Computed values

Ge at the (10-13)[1-210] symmetric tilt grain boundary in hcp Ru, one solute atom per 0.67 nm²; PBEsol (remark: only its sign in r2SCAN was checked against measurements); Rice-Wang change in the work of separation per solute atom (negative if embrittling) (solute left where the cleavage finds it) -1.44 eV
a-Si2N2O with surface densities of 1.7 NH2, 3.4 OH and 3.4 NH per nm², recoil ejection of H from the surface, kick along the outward normal to the H atom, which has 1 H-O bond to the surface and lies 1.06 Å below the highest atom, 1.18 nm² cell at 0 K, one trajectory after a recoil of 7.368 eV; r2SCAN molecular dynamics (remark: a learned potential made the glass); magnetic moment within the H's atomic spheres (at 1.45 fs) 0.00 μB; magnetic moment within the H's atomic spheres (at 3.05 fs) 0.00 μB; magnetic moment within the H's atomic spheres (at 5.04 fs) 0.00 μB; magnetic moment within the H's atomic spheres (at 9.26 fs) 0.30 μB; magnetic moment within the H's atomic spheres (at 21.58 fs) 0.38 μB
initially pristine α-Al2O3(1-102) with HBr adsorbed at 8.2 nm⁻², reaction HBr(g) → HBr(surface, split or whole), 1.22 nm² cell; rev-vdW-DF2//r2SCAN+rVV10 (remark: not checked against measurements; a rebuilt layer, which a real surface needn't reach); mean reaction energy (from zero up to this coverage) -1.28 eV; mean reaction energy (from 6.6 per nm² up to this coverage) -0.22 eV
GaAs(110), with one OH on each top Ga and one H on each top As, etch step *Ga + *OH + HCl(g) + H2O(g) → *Ga-Cl + H2O(g) + H2O(g) (HCl turning OH into H2O, with H2O as the proton's relay), 1.35 nm² cell; RPBE//r2SCAN+rVV10 (remark: not checked against measurements; a higher saddle may lie on the way; a lower path may exist; the saddle covers only a later part of the step; the saddle covers only part of the step; the saddle may be that of another motion; the surface is metastable, as it has a lower form); reverse barrier (from the adsorbed products) 0.66 eV
the gas-phase ion-pair formation e⁻ + P(OH)(OiPr)2 → P(OiPr)2⁺ + OH⁻ + e⁻; r2SCAN-D4//ωB97X-D3(BJ) (remark: not checked against measurements); thermochemical threshold energy at 0 K 8.73 eV
the gas-phase abstraction CoCl2 + SiCl3 → CoCl + SiCl4; ωB97X-D3(BJ); Hirshfeld charge on the Co in the first product 0.31 e; Si-Cl distance (new bond in the second product) 2.02 Å; Si-Cl Mayer bond order (new bond in the second product) 1.25; Hirshfeld charge on the Si in the second product 0.34 e
gas-phase reaction Y(NMe2)3 → YH(NMe2)2 + MeN=CH2; transition-state theory on ωB97M(2)//PBE0-D3(BJ) (remark: not checked against measurements; the saddle lies below the separated products); log10 of the high-pressure rate constant in s⁻¹ (200 °C) -1.5; log10 of the high-pressure rate constant in s⁻¹ (300 °C) 2.1
MoP [P-6m2], Bi migration by the vacancy mechanism, on P's site, paired with a vacancy of P, rich limits set by the pure elements or spontaneous vacancies, ignoring other compounds; RPBE on r2SCAN geometries (remark: the same calculation in r2SCAN missed its lab check; diffusion in real samples may be far faster); activation energy of diffusion with equilibrium vacancies (Mo-rich) 3.81 eV; activation energy of diffusion with equilibrium vacancies (P-rich) 5.07 eV
amorphous InGaZnO4 of low density (5.24 g/cm³), O atom (bonded to 2 In and 1 Ga; 2.94 Å from the defect) at an O vacancy with one H 2.3 Å away (charge +1; as H on metal; the missing O was bonded to 1 In, 1 Ga and 1 Zn; the metals nearest to the vacant site are In at 2.1 Å, Zn at 2.4 Å, Ga at 3.3 Å, In at 3.5 Å and Zn at 3.7 Å); r2SCAN (remark: not checked against measurements; a learned potential made the glass; includes a lasting rearrangement of the glass; without the cell's charged background, about 0.2 eV higher per unit of positive charge; with the core hole its sign may differ); initial-state O 1s binding-energy shift (relative to its element's mean in the defect-free film) 0.25 eV; initial-state O 1s binding-energy shift (relative to the same atom without the defect) -0.09 eV
Be1 Se1 [#216], in shear on (111) along [11-2], other stresses relaxed; r2SCAN; shear modulus (at small strain) 47 GPa
gallium vacancy near the heterointerface of pseudomorphic In0.5Ga0.5As grown on InP(001), 5.2 Å into the In0.5Ga0.5As from interface 1, at a site bonded to 4 As; HSE06 (remark: one site in one model; one charge is only metastable; the defect moves or rebonds away from this site; not converged with the cell's size; this method missed its lab check); transition level above valence band of InP (+2/+1) -0.05 eV; transition level below conduction band of InP (+2/+1) 1.37 eV; transition level above valence band of In0.5Ga0.5As (+1/0) 0.93 eV; transition level below conduction band of In0.5Ga0.5As (+1/0) -0.42 eV; transition level above valence band of InP (+1/0) 1.40 eV; transition level below conduction band of InP (+1/0) -0.08 eV
single H substituting for one O in amorphous Sn–Zn oxide of composition Sn:Zn = 1:2, charge -1, with H bonded to Zn at 1.69 Å, Sn at 2.05 Å, and 2.59 Å from the nearest O; r2SCAN (remark: a learned potential made the glass; this method's wavenumbers just missed their lab check); highest harmonic wavenumber of H 1361 cm-1; Bader charge of H -0.46 e